Calculated properties

CaZn4Si3 (P4/mmm), neutral Si vacancy (8-fold site), 32-atom cell by r2SCAN+D3(BJ)-ATM -> DOS near E<sub>F</sub> (about ±0.4 eV) 0.201 states/eV per atom
Al<sub>7</sub>AuSr<sub>2</sub> (#99), neutral Al vacancy (VAl) (site 4 of 5), 40-atom cell by OFR2 -> DOS near E<sub>F</sub> (about ±0.4 eV) 0.340 states/eV per atom
Pd2Ni (Immm) by DFT-r2SCAN -> DOS near E<sub>F</sub> (about ±0.2 eV) 1.148 states/eV per atom, mean Fermi velocity ⟨v<sub>F</sub>⟩ 3.055 10⁵ m/s, spin polarisation in the vicinity of the Fermi level -78.38 %, maximum atom-resolved spin moment 1.054 μB
AuMnZr<sub>6</sub> (#65) by vdW-DF3-opt2 -> DOS near E<sub>F</sub> (about ±0.4 eV) 1.041 states/eV per atom
Ga3Al2PAs4 (Cm) by DFT-HSE06 -> volume per atom 22 Å^3/atom
NiPt<sub>3</sub>Co<sub>4</sub> (#71), (010) slab, 3.7 Å film by PBEsol+DMFT -> largest paramagnetic-state d-shell local moment at long times 1.699 μB, largest instantaneous d-shell moment m<sub>inst</sub> 1.929 μB, quasi-particle mass in units of the bare band mass 4.619
PtMn<sub>2</sub>Ge (#123) by DFT-PBEsol -> DOS near E<sub>F</sub> (about ±0.4 eV) 0.695 states/eV per atom, spin polarisation in the vicinity of the Fermi level -13.81 %, maximum atom-resolved spin moment 2.527 μB
RhKRb<sub>2</sub>Cl<sub>6</sub> (#164) by PET-OMat-S+D3(BJ) (machine-learned potential) (remark: without LO-TO splitting) -> ω<sub>max</sub>(Γ) 303 1/cm
ordered MoSi<sub>0.5</sub>Ge<sub>1.5</sub> (#8), neutral Ge vacancy (VGe) (next to 5 Ge and 5 Mo), 36-atom cell, from the pure elements by DFT-HSE06 (remark: doubtful: it includes the strain energy of another functional's geometry) -> defect formation enthalpy ΔH<sub>f</sub> 2.6 eV
ordered Mg<sub>0.5</sub>Hg<sub>0.5</sub>Se (#122), (110) slab, 6.4 Å film by DFT-HSE06 -> mean NN distance 2.544 Å, film thickness (nucleus to nucleus) 4.699 Å, separation of the closest pair of atoms 2.512 Å
RhRuCaC<sub>2</sub> (#119), (100) slab, 14.8 Å film by DFT-r2SCAN -> specific surface energy 1.4 J/m^2
BiInPt<sub>2</sub>Ti<sub>2</sub> (#122) by rMS-RPBEl (remark: doubtful) -> electron band mass 0.92 m_e